First-principles data

We ran r2SCAN+U+rVV10 on MgMnWBr7 (space group P2/c) and found that its volume is 32.1 Å³ per atom.

When PNF2 (space group Cmc21) is calculated with PBE, the density is 1.88 g/cm3, the ΔE vs. competing phases is -97 meV per atom and the cohesive energy per atom is 4.52 eV/atom. Measurements on PNF2 (cyclic tetramer, P21/c) find a density of 2.239 g/cm³.

We ran r2SCAN on intermetallic La₂Pt₂Sn (space group #127) and found that its volume is 24.8 Å³ per atom.

We ran r2SCAN on the calcium molybdenum nitride CaMoN₂ (space group #186) and found that its net magnetic moment μ is 0.00 μB per atom.

When the lutetium platinum antimonide Lu₇Pt₂Sb₂ (space group #44) is calculated with PBE, the density is 10.88 g/cm3, the cohesive energy per atom is 5.03 eV/atom and the density of states at the Fermi level is 0.91 per eV per atom.

We ran r2SCAN on the manganese chromium selenide MnCrSe₂ (space group #58) (remark: the magnetic order is undecided) and found that its net magnetic moment μ is 0.25 μB per atom.

When the magnesium hafnium iron germanide MgHfFe₃Ge (space group #164) is calculated with r2SCAN, the volume is 14.7 Å³ per atom.

When the chromium tungsten oxide Cr₂WO₆ (space group #163) is calculated with PBE, the ΔEf is -1.99 eV/atom.

When the scandium iridium carbide ScIr₃C (space group #221) is calculated with r2SCAN, the density is 15.17 g/cm3, the ΔE vs. competing phases is 330 meV per atom, the cohesive energy per atom is 6.87 eV/atom and the density of states at the Fermi level is 0.36 per eV per atom.

We ran HSE06 on ZrTiN₂Cl₂ (space group #25) and found that its calculated minimum direct band gap is 2.05 eV.

We ran PBE on hexagonal Na3Bi (space group P63/mmc) and found that its volume is 31.7 Å³ per atom.

When intermetallic TiPd₂ (space group #139) is calculated with r2SCAN, the net magnetic moment μ is 0.00 μB per atom.

When the potassium molybdenum fluoride KMoF₆ (space group #71) is calculated with r2SCAN+U, the density is 2.22 g/cm3 and the ΔE vs. competing phases is 20 meV per atom.

We ran r2SCAN on the platinum zirconium sulfide Pt₂ZrS₄ (space group #88) and found that its net magnetic moment μ is 0.00 μB per atom.

When BaCdOS (space group #186) is calculated with r2SCAN+rVV10, the ΔEf is -1.92 eV/atom.

When the rubidium zinc chromium fluoride Rb₂ZnCrF₆ (space group #127) is calculated with r2SCAN+U (remark: the magnetic order is undecided), the max. atomic moment is 3.11 Bohr magnetons, the saturation magnetic polarisation Js is 0.32 T and the min(E_non-FM) − EFM is 0.0 meV per magnetic atom.

We ran r2SCAN+U on the copper chromium fluoride CuCrF₆ (space group #148) and found that its min(E_non-FM) − EFM is -136 meV per magnetic atom.

We ran AFQMC on cohesion (with the RPA's size correction) on LiSiN (space group #186) and found that its cohesive energy from auxiliary-field quantum Monte Carlo is 4.40 eV/atom and its correlation share of E_coh is 43 %.

We ran the learned potential PET-MAD, at its own relaxed structure and not DFT's on intermetallic NaCuZn (space group #74) and found that its V_atom (MLIP) is 16.25 Å³ per atom, its MLIP formation energy is -0.003 eV/atom and its energy relative to competing phases (MLIP) is 79 meV per atom.

When Cu2TeCl6 (space group R-3) is calculated with HSE06, the calculated VBM–CBM gap is 2.59 eV.

We ran r2SCAN on the zinc hafnium fluoride ZnHfF₆ (space group #148) and found that its density is 5.12 g/cm3, its ΔE vs. competing phases is 10 meV per atom and its cohesive energy per atom is 5.15 eV/atom.

When the cadmium nickel oxide Cd₅Ni₂O₈ (space group #71) is calculated with r2SCAN, the density is 7.14 g/cm3, the ΔE vs. competing phases is 64 meV per atom and the cohesive energy per atom is 3.63 eV/atom.

We ran r2SCAN+rVV10 on SbTeBr (space group #156) and found that its volume is 33.1 Å³ per atom.

When TiVGeC (space group #186) is calculated with r2SCAN, the incompressibility is 178 GPa.